Compound	Space group	Functional	Lattice constant a [Å]	Lattice constant c [Å]	Density [g/cm³]	Mean distance to the nearest neighbour [Å]	Shortest distance from Se to its first shell of neighbours [Å]	Longest distance from Se to its first shell of neighbours [Å]
Pb3Mg2Se5	R-3m	hybrid DFT (HSE06)	4.144	51.73	6.895	2.921	2.797	3.065